DFT results

YAuSi (space group P63/mmc)
functional: DFT (r2SCAN)
imaginary dielectric function ε2 (interband only) at 0.5 eV: 33
imaginary dielectric function ε2 (interband only) at 0.75 eV: 41
imaginary dielectric function ε2 (interband only) at 1 eV: 28
imaginary dielectric function ε2 (interband only) at 1.25 eV: 23
imaginary dielectric function ε2 (interband only) at 1.5 eV: 17
imaginary dielectric function ε2 (interband only) at 2 eV: 13